DFT results

ScNi3Os3P4 [P-6]
functional: PBEsol
magnetic moment per atom: 0.0 Bohr magnetons per atom

Sr$_{2}$Ca$_{3}$Pd$_{2}$Pb [I$\bar{4}$2m, no. 121]
functional: r²SCAN
magnetic moment per atom: 0.0 Bohr magnetons per atom